Calculated properties

Task: estimate the DFT (r2SCAN) result for an O atom (bonded to 1 In, 2 Ga and 1 Zn; 2.62 Å from the defect) at an O vacancy holding one H (charge +1; as H on metal; the missing O was bonded to 2 In and 1 Ga; nearest metals Ga at 1.9 Å, In at 2.3 Å, In at 2.6 Å, Zn at 2.8 Å and In at 3.1 Å) in amorphous InGaZnO4 (cooled at 270 K/ps) (remark: such values missed their lab check; a learned potential made the glass).
Answer: electric quadrupole coupling constant C_Q of the O-17 nucleus 3.05 MHz and quadrupolar asymmetry 0.51